DFT-PBEsol gives the band of the Si-O stretch of OH bonded to Si (mixed with the bend of OH bonded to Si; motion of the slab's own bonds; one mode per cell) on amorphous SiO2 with 2.1 OSiMe3 and 2.1 OH per nm² (1.5 nm² cell) (remark: not checked against measurements; one small patch, and a learned potential made the glass) an infrared intensity I_⊥ (per cell, field perpendicular to the surface plane) of 0.0 km/mol.
rev-vdW-DF2 gives the band of the bend of CH bonded to two C and Ru (the 5th highest in wavenumber of 6 such; 2 modes per cell) at the reacting site after the step Si-H* + RuCp2 → Si-Ru(C5H5)* + CpH on H-terminated Si(100)-(2×1) (one H per dimer atom) (supercell cross-section 1.2 nm²) (remark: not checked against measurements; the product may have lower forms) an infrared intensity I_⊥ (per cell, field perpendicular to the surface plane) of 0.1 km/mol.